{"compound": "ordered In0.125Al0.875N", "space_group": "Cm, No. 8", "system": "Pt_Al center, ordered alloy, lattice site 2a, coordination shell N ×4 at avg. 1.91 Å, Δμ(Pt) = -1.88 eV, Δμ(Al) = -3.06 eV w.r.t. the pure elements", "method": "r2SCAN with HSE06 band edges", "remark": "not checked against measurements", "energy of formation for net charge +2 with the electron chemical potential at the VBM [eV]": 4.12, "energy of formation for net charge +1 with the electron chemical potential at the VBM [eV]": 4.73, "energy of formation for net charge 0 with the electron chemical potential at the VBM [eV]": 6.25, "energy of formation for net charge -1 with the electron chemical potential at the VBM [eV]": 8.89, "energy of formation for net charge -2 with the electron chemical potential at the VBM [eV]": 12.19, "defect formation energy E^f for a mid-gap Fermi level [eV]": 6.25}
{"compound": "Si2CN4", "space_group": "Aea2, No. 41", "system": "Rh_C center, μ_Rh = 0 eV and μ_C = 0 eV, referenced to the elements", "method": "r2SCAN with HSE06 band edges", "remark": "the host itself is unstable; the chemical potentials are unsure; not converged with the cell's size; not checked against measurements", "energy of formation for net charge +1 with the electron chemical potential at the VBM [eV]": 3.66, "energy of formation for net charge 0 with the electron chemical potential at the VBM [eV]": 5.52, "energy of formation for net charge -1 with the electron chemical potential at the VBM [eV]": 8.33, "energy of formation for net charge -2 with the electron chemical potential at the VBM [eV]": 12.23, "defect formation energy E^f for a mid-gap Fermi level [eV]": 5.44}
{"compound": "sapphire (Al2O3)", "system": "B_O center, under the most favourable growth conditions for the dopant, Δμ_B = -0.09 eV and Δμ_O = -5.51 eV relative to the elemental phases", "method": "r2SCAN with HSE06 band edges", "remark": "not checked against measurements", "energy of formation for net charge +3 with the electron chemical potential at the VBM [eV]": -6.78}
{"compound": "ordered Mg0.75Cd0.25Te", "space_group": "P-43m, No. 215", "system": "Mo_Cd center, ordered alloy, under the most favorable growth conditions for the defect, Δμ_Mo = -0.03 eV and Δμ_Cd = -0.54 eV relative to the elemental phases", "method": "r2SCAN+rVV10 with HSE06 band edges", "remark": "an unsure finite-size correction; not checked against measurements", "energy of formation for net charge +3 with the electron chemical potential at the VBM [eV]": 1.43}
{"compound": "Aurivillius-phase SrBi2Ta2O9", "space_group": "Cmc2_1, No. 36", "system": "Pt_i center, under the most favourable growth conditions for the dopant, Δμ_Pt = 0 eV relative to the elemental phase", "method": "r2SCAN with HSE06 band edges", "remark": "a lower state may be missing; not checked against measurements", "energy of formation for net charge +4 with the electron chemical potential at the VBM [eV]": -4.82, "energy of formation for net charge +3 with the electron chemical potential at the VBM [eV]": -3.41, "energy of formation for net charge +2 with the electron chemical potential at the VBM [eV]": -2.14, "defect formation energy E^f for a mid-gap Fermi level [eV]": 1.63}
{"compound": "zircon-type HfSiO4", "system": "Pb_Si center, under the most favourable growth conditions for the dopant, Δμ_Pb = -1.45 eV and Δμ_Si = -7.1 eV relative to the elemental phases", "method": "r2SCAN with HSE06 band edges", "remark": "not converged with the cell's size; an unsure finite-size correction; not checked against measurements", "energy of formation for net charge +4 with the electron chemical potential at the VBM [eV]": 1.90, "energy of formation for net charge +3 with the electron chemical potential at the VBM [eV]": 1.69}
{"compound": "rock salt PbS", "system": "Sb_S center, under the most favourable growth conditions for the dopant, Δμ_Sb = 0 eV and Δμ_S = -1.26 eV relative to the elemental phases", "method": "r2SCAN+rVV10 with HSE06 band edges + a hydrogenic model with r2SCAN's band mass", "remark": "not checked against measurements", "energy of formation for net charge 0 with the electron chemical potential at the VBM [eV]": 1.11}
{"compound": "InAl3As4", "space_group": "P-43m", "system": "Sn on As's site, an ordered alloy, in the growth that favours it most, with chemical potentials relative to the elements of 0 eV for Sn and -0.78 eV for As", "method": "r2SCAN with HSE06 band edges + a polaron self-interaction correction", "remark": "not checked against measurements", "energy of formation for net charge 0 with the electron chemical potential at the VBM [eV]": 1.75}
{"compound": "2H-MoSe2", "system": "Co_Mo center, under the most favourable growth conditions for the dopant, Δμ_Co = -0.26 eV and Δμ_Mo = -1.39 eV relative to the elemental phases", "method": "r2SCAN+rVV10 with HSE06 band edges", "remark": "not checked against measurements", "energy of formation for net charge +1 with the electron chemical potential at the VBM [eV]": 2.14, "energy of formation for net charge 0 with the electron chemical potential at the VBM [eV]": 2.40, "energy of formation for net charge -1 with the electron chemical potential at the VBM [eV]": 3.08, "energy of formation for net charge -2 with the electron chemical potential at the VBM [eV]": 4.15, "defect formation energy E^f for a mid-gap Fermi level [eV]": 2.39}
{"compound": "cubic perovskite SrTiO3", "system": "Bi_Sr center, under the most favourable growth conditions for the dopant, Δμ_Bi = 0 eV and Δμ_Sr = -4.97 eV relative to the elemental phases", "method": "r2SCAN with HSE06 band edges", "remark": "not checked against measurements", "energy of formation for net charge +1 with the electron chemical potential at the VBM [eV]": -2.29, "defect formation energy E^f for a mid-gap Fermi level [eV]": -0.62}
{"compound": "cubic Sc2O3", "space_group": "Ia-3", "system": "Gd on Sc's site, on the 24d site with 6 O neighbours at a mean 2.12 Å, in the growth that favours it most, with chemical potentials relative to the elements of -7.81 eV for Gd and -8.01 eV for Sc", "method": "r2SCAN with HSE06 band edges", "remark": "the guest's 4f shell is frozen; not checked against measurements", "energy of formation for net charge 0 with the electron chemical potential at the VBM [eV]": 0.66, "defect formation energy E^f for a mid-gap Fermi level [eV]": 0.66}
{"compound": "ordered In0.25Al0.75P", "space_group": "P-43m, No. 215", "system": "Ti_i center, atomically ordered alloy, growth limit most favourable to defect formation, titanium chemical potential of -1.89 eV measured from the element", "method": "r2SCAN with HSE06 band edges", "remark": "a lower state may be missing; an unsure finite-size correction; not checked against measurements", "energy of formation for net charge +4 with the electron chemical potential at the VBM [eV]": 0.31, "energy of formation for net charge +3 with the electron chemical potential at the VBM [eV]": 0.59}
{"compound": "stibnite Sb2S3", "space_group": "Pnma", "system": "interstitial P, in the growth that favours it most, with chemical potentials relative to the elements of 0 eV for P", "method": "r2SCAN+rVV10 with HSE06 band edges", "remark": "a lower state may be missing; an unsure finite-size correction; not checked against measurements", "energy of formation for net charge +5 with the electron chemical potential at the VBM [eV]": -2.89}
{"compound": "tetragonal perovskite PbTiO3", "system": "Pd_Pb center, under the most favourable growth conditions for the dopant, Δμ_Pd = 0 eV and Δμ_Pb = -1.49 eV relative to the elemental phases", "method": "r2SCAN with HSE06 band edges", "remark": "not checked against measurements", "energy of formation for net charge 0 with the electron chemical potential at the VBM [eV]": 1.02, "energy of formation for net charge -1 with the electron chemical potential at the VBM [eV]": 3.31, "energy of formation for net charge -2 with the electron chemical potential at the VBM [eV]": 5.51, "defect formation energy E^f for a mid-gap Fermi level [eV]": 1.02}
{"compound": "ordered In0.5Al0.5P", "space_group": "P-4m2, No. 115", "system": "C_Al center, under the most favourable growth conditions for the dopant, Δμ_C = 0 eV and Δμ_Al = -1.49 eV relative to the elemental phases", "method": "r2SCAN with HSE06 band edges", "remark": "an unsure finite-size correction; not checked against measurements", "energy of formation for net charge -3 with the electron chemical potential at the VBM [eV]": 10.57}
{"compound": "ordered Mg0.125Zn0.875Se", "space_group": "F-43m, No. 216", "system": "Cu_Mg center, ordered alloy, under the most favorable growth conditions for the defect, Δμ_Cu = -0.15 eV and Δμ_Mg = -2.69 eV relative to the elemental phases", "method": "r2SCAN with HSE06 band edges + a polaron self-interaction correction", "remark": "not checked against measurements", "energy of formation for net charge 0 with the electron chemical potential at the VBM [eV]": 0.15, "defect formation energy E^f for a mid-gap Fermi level [eV]": 0.15}
{"compound": "zinc blende BP", "system": "Li_B center, under the most favourable growth conditions for the dopant, Δμ_Li = -0.99 eV and Δμ_B = -0.73 eV relative to the elemental phases", "method": "r2SCAN with HSE06 band edges", "remark": "not checked against measurements", "energy of formation for net charge +1 with the electron chemical potential at the VBM [eV]": 3.87, "energy of formation for net charge 0 with the electron chemical potential at the VBM [eV]": 4.29, "energy of formation for net charge -1 with the electron chemical potential at the VBM [eV]": 5.07, "energy of formation for net charge -2 with the electron chemical potential at the VBM [eV]": 6.45, "defect formation energy E^f for a mid-gap Fermi level [eV]": 4.09}
{"compound": "3C-SiC", "system": "Au_i center, under the most favourable growth conditions for the dopant, Δμ_Au = 0 eV relative to the elemental phase", "method": "r2SCAN with HSE06 band edges", "remark": "a lower state may be missing; the guest may have taken a host atom's site; not checked against measurements", "energy of formation for net charge +2 with the electron chemical potential at the VBM [eV]": 7.45}
{"compound": "rhombohedral BaTiO3", "space_group": "R3m, No. 160", "system": "Si_Ba center, under the most favourable growth conditions for the dopant, Δμ_Si = -0.4 eV and Δμ_Ba = -2.17 eV relative to the elemental phases", "method": "r2SCAN with HSE06 band edges", "remark": "not checked against measurements", "energy of formation for net charge +2 with the electron chemical potential at the VBM [eV]": -3.04, "energy of formation for net charge +1 with the electron chemical potential at the VBM [eV]": 0.14, "energy of formation for net charge 0 with the electron chemical potential at the VBM [eV]": 3.23, "defect formation energy E^f for a mid-gap Fermi level [eV]": 0.92}
{"compound": "zinc blende CdTe", "system": "P_Te center, under the most favourable growth conditions for the dopant, Δμ_P = -0.24 eV and Δμ_Te = -0.99 eV relative to the elemental phases", "method": "r2SCAN+rVV10 with HSE06 band edges + a hydrogenic model with r2SCAN's band mass", "remark": "not checked against measurements", "energy of formation for net charge 0 with the electron chemical potential at the VBM [eV]": 1.26}
{"compound": "ordered Mg0.5Zn0.5O", "space_group": "Pmc2_1, No. 26", "system": "Au_i center, atomically ordered alloy, growth limit most favourable to defect formation, gold chemical potential of 0 eV measured from the element", "method": "r2SCAN with HSE06 band edges", "remark": "a lower state may be missing; an unsure finite-size correction; not checked against measurements", "energy of formation for net charge +2 with the electron chemical potential at the VBM [eV]": 1.20}
{"compound": "cubic ZnS", "system": "N_i center, under the most favourable growth conditions for the dopant, Δμ_N = -1.03 eV relative to the elemental phase", "method": "r2SCAN with HSE06 band edges", "remark": "a lower state may be missing; an unsure finite-size correction; not checked against measurements", "energy of formation for net charge +3 with the electron chemical potential at the VBM [eV]": 4.43, "energy of formation for net charge -3 with the electron chemical potential at the VBM [eV]": 14.62}
{"compound": "wurtzite InN", "system": "Fe_i center, μ_Fe = -0.11 eV referenced to elemental Fe", "method": "r2SCAN with HSE06 band edges", "remark": "an unsure finite-size correction; a lower state may be missing; the defect may not keep this charge in a larger cell; not checked against measurements", "energy of formation for net charge +4 with the electron chemical potential at the VBM [eV]": 0.77}